Computed values

formula & space group & system & theory & result \\
\hline
NbZr2TiO8 & C2/m, No. 12 & - & DFT (PBEsol) & energy of formation -3.13 eV/atom \\
ilmenite-type magnesium metastannate & R-3, No. 148 & - & DFT (PBEsol) & hole mass (harmonic mean over directions) 1.856 m_e \\
Zn2SnGeO6 & R3 & +2.4% biaxial strain in the (0001) plane & DFT (LDA) & mean in-plane stress, positive in tension 9.624 GPa \\
CoCuAl & F-43m & +0.5% biaxial strain in the (111) plane & DFT (PBE) & net moment 0.21 μB/atom \\
Hf2Ta3C5 & C2/m & -1% uniaxial strain along [010] & DFT (PBE) & density of states within about 0.2 eV of the Fermi level 0.269 states/eV per atom; uniaxial stress, positive in tension -6.513 GPa \\
Ga3PAs2 & P3m1 & on the lattice of In3PAs2 & DFT (PBE) & bulk modulus 17 GPa \\
GaB2N2P & P3m1, No. 156 & P = 16 GPa & DFT (PBEsol) & calculated smallest direct gap 0.854 eV \\
SrCaTi2O6 & P4mm, No. 99 & - & DFT (r2SCAN) & hole mass (harmonic mean over directions) 1.292 m_e \\